Simulation summary

Task: estimate the DFT-r2SCAN result for Na at an interstitial site next to C on the Si site in quartz (silica) [No. 154] (remark: the host may rearrange around C_Si–Na_i(-1); C_Si–Na_i can rearrange into a lower defect).
Answer: (0/−1) acceptor level above the valence band 5.17 eV

Q: What does r2SCAN with HSE06 band edges give for N on the O site in ZnSO$_{4}$ (zinc sulphate) [No. 62] (4c position, (x, y, z) = (0.35, 0.25, 0.45), growth chemical potentials minimizing the defect's E$_{form}$) (remark: By its imaginary polar vibration the perfect crystal would distort at 0 K, and these numbers are for the undistorted form)?
A: The charge-state 0 formation energy (E$_{F}$ at the VB maximum) is 3.41 eV and the charge-state -1 formation energy (E$_{F}$ at the VB maximum) is 5.70 eV.

Q: What does r2SCAN with HSE06 band edges give for P on the O site in ZnInGaO$_{4}$ (indium gallium zinc oxide) [No. 160] (Wyckoff position 3a (0, 0, 0.1)) (remark: further charges may be stable)?
A: The (+1/−1) transition level above the valence band is 2.96 eV and the (+1/−1) transition level below the conduction band is 0.05 eV.

Task: estimate the DFT-r2SCAN result for a dilute solid solution of copper in Al$_{3}$V$_{12}$C$_{8}$ [No. 193] (remark: it replaces Al).
Answer: enthalpy of solution at saturation 0.28 eV and solute relaxation volume -0.8 Å³ per solute atom